We ran MS1 on a RhRu₅Ta₆(110) slab (space group C2/m) (8.1-Å-thick slab) and found that its average DOS within approximately ±0.2 eV of the Fermi level is 0.815 states/eV per atom. When the (110) surface of AuZn2Ga (space group P4/mmm) (7.4 Å film) is calculated with PBEsol (remark: doubtful), the average DOS within approximately ±0.2 eV of the Fermi level is 0.269 states/eV per atom.